DFT results

When neutral H_i in WC-type NbN (under -0.8% of biaxial strain in the (0001) plane, 36-atom cell, N-rich) is calculated with vdW-DF-C09 (remark: doubtful: it includes the strain energy of another functional's geometry), the formation energy E_f is 0.64 eV.